Computed values

compound & symmetry & case & theory & result \\
\hline
boron carbide (B13C2) & - & T = 600 K & r2SCAN & median free path (heat carriers) 61 nm; median speed (heat carriers) 7.8 km/s; median lifetime (heat carriers) 7.0 ps \\
CaNi2Si & P6_3/mmc, no. 194 & - & r2SCAN & mean phonon frequency (Ca) 154 cm-1; mean phonon frequency (Ni) 192 cm-1; mean phonon frequency (Si) 284 cm-1 \\